Task: estimate the r2SCAN+rVV10 result for Ge(OMe)4 adsorbed on bare Cu(111) (coverage 1.14 × 10¹⁴ cm⁻², molecular state) (remark: this method missed its lab check; at best metastable, as a reacted form is lower in r2SCAN+rVV10).
Answer: adsorbate binding energy E_b (more negative = stronger binding) -1.40 eV

Q: What does DFT-r2SCAN give for H interstitial near the amorphous Al2O3/amorphous InGa3Zn2O8 interface (0.6 Å into the amorphous Al2O3 from interface 1, bonded to 1 O at charge +1, bonded to 2 O at charge -1, Fermi level at the VBM of amorphous InGa3Zn2O8, against H2 molecules) (remark: one site in one model; the H stays a proton, with its electrons on the stack's own atoms; not checked against measurements)?
A: The formation energy (q = 0) is 2.05 eV and the formation energy (q = -1) is 2.92 eV.